Simulation summary

PET-OMat-S (machine-learned potential) predicts that VRuCuAu [Pmmm] has an isotropic shear modulus μ (Hill approximation) of 85.31 GPa, a VRH Young's modulus of 222.4 GPa, a Poisson's ratio νH in the Hill approximation of 0.303, a polycrystalline longitudinal sound velocity of 4.990 km/s, a transverse sound velocity vt of the polycrystalline aggregate of 2.651 km/s and a Debye temperature ΘD from the average sound velocity of 365.0 K.
PET-OMat-S (machine-learned potential) gives Mg2Sc2Cd3Zn [P-4m2] an isotropic shear modulus μ (Hill approximation) of 30.08 GPa, a VRH Young's modulus of 76.84 GPa, an elastic stiffness constant C11 of 112.5 GPa, an elastic stiffness constant C12 of 11.30 GPa, an elastic stiffness constant C13 of 48.87 GPa and an elastic stiffness constant C33 of 74.30 GPa.
PET-OMat-S (machine-learned potential) gives InGa5P3As3 [P3m1] an isotropic shear modulus μ (Hill approximation) of 37.76 GPa, a VRH Young's modulus of 94.49 GPa, an elastic stiffness constant C11 of 115.0 GPa, an elastic stiffness constant C12 of 41.32 GPa, an elastic stiffness constant C13 of 29.37 GPa and an elastic stiffness constant C33 of 139.9 GPa.
DFT (PBEsol) gives KCdP [P-6m2] an isotropic shear modulus μ (Hill approximation) of 19.78 GPa, a VRH Young's modulus of 49.62 GPa, an elastic stiffness constant C11 of 101.5 GPa, an elastic stiffness constant C12 of 42.20 GPa and an elastic stiffness constant C13 of 6.68 GPa.